First-principles data

Q: What does PBE give for CuAu-ordered Ga2PAs in P-4m2?
A: The lattice constant a is 3.978 Å and the lattice constant c is 5.628 Å.

Q: What does PBEsol give for Cs2PbO3 in Cmcm?
A: The lattice constant a is 11.24 Å, the lattice constant b is 7.733 Å and the lattice constant c is 6.064 Å.

Q: What does PBE give for phosphorus substituting for carbon in ordered Zr0.5Ti0.5C in R-3m (25% P)?
A: The lattice constant a is 3.284 Å, the lattice constant c is 16.59 Å, the mean distance from the doped site to its 6 nearest neighbours is 2.588 Å and the change in volume per atom is 10.89 %.

Q: What does PBEsol give for magnesium substituting for indium in InGaAl2Sb4 in P1 (1 in 4)?
A: The lattice constant a is 4.378 Å, the lattice constant b is 7.632 Å, the lattice constant c is 7.672 Å, the mean distance from the doped site to its 4 nearest neighbours is 2.763 Å and the change in volume per atom is -0.359 %.

Q: What does r2SCAN give for silicon substituting for boron (4-fold site) in B3PN2 in Cmc2_1 (5.56% Si)?
A: The lattice constant a is 8.627 Å, the lattice constant b is 4.791 Å, the lattice constant c is 4.587 Å, the mean distance from the doped site to its 2 nearest neighbours is 1.813 Å and the change in volume per atom is 2.663 %.

Task: estimate the PBEsol result for antimony substituting for magnesium (site 1 of 2) in ordered Mg0.75Zn0.25O in Cmmm (under -1% of biaxial strain in the (001) plane ({110} on the underlying cubic axes), 16.7% Sb).
Answer: lattice constant a 5.911 Å, lattice constant b 8.366 Å, lattice constant c 3.297 Å, mean distance from the doped site to its 6 nearest neighbours 2.319 Å and change in volume per atom 9.586 %

Q: What does r2SCAN give for cadmium substituting for aluminum (site 3 of 6) in GaAl6P7 in Cm (1 in 18)?
A: The lattice constant a is 16.95 Å, the lattice constant b is 3.877 Å, the lattice constant c is 9.520 Å, the mean distance from the doped site to its 4 nearest neighbours is 2.524 Å and the change in volume per atom is 0.943 %.

Q: What does PBE give for silver substituting for cadmium in α-anhydrous cadmium sulfate (1 in 4)?
A: The lattice constant a is 6.589 Å, the lattice constant b is 4.874 Å, the lattice constant c is 4.899 Å, the mean distance from the doped site to its 6 nearest neighbours is 2.425 Å and the change in volume per atom is 0.304 %.